{"compound": "CuInP2S6-type monolayer of CuGaP2S6 at the transition state of uniform polarization reversal", "system": "polar form with dipole up, applied vertical field D/ε0, positive upward, atoms fixed", "method": "GGA-PBEsol", "remark": "not checked against measurements", "energy relative to its polar form at 2 V/nm [meV per 10-atom cell]": 203.53}